Computed values

a-SiO$_{2}$ terminated by OH at an areal density of 4.1 nm⁻², band of the bend of OH bonded to Si (the highest in wavenumber of 3 such; one mode per cell) at the reacting site before the step O-H* + Si(nPr)(OMe)3 → O-Si(OMe)3* + C3H8, 1.5 nm² cell
functional: DFT (PBEsol)
remark: not checked against measurements; one small patch, and a learned potential made the glass
out-of-plane IR intensity per cell: 21 km/mol